According to r2SCAN, Gd2NiAs2 (P63/mmc) has a shear modulus of 52 GPa and a Young modulus of 133 GPa.
According to r2SCAN+rVV10, Na2Bi2Al3F17 (P-1) (no spin) has a shear modulus of 39.9 GPa and a Young modulus of 97.2 GPa.